Simulation summary

nickel diselenide (P-3m1) | OFR2 (remark: doubtful: it includes the strain energy of another functional's geometry) | energy relative to the pyrite structure -50.44 meV/atom